Simulation summary

Calculations on the neutral point defect Hf_Zr in HZO (HfZrO4) in P-4m2, no. 115 (periodic cell with 24 atoms) with PBE0@PBE yield a calculated widest gap near the Fermi level of 7.036 eV and a calculated gap between filled and empty levels of 7.036 eV.
Calculations on Ru4GeSi3 in R3, no. 146 with revTPSS yield a calculated widest gap near the Fermi level of 0.208 eV and a calculated gap between filled and empty levels of 0.208 eV.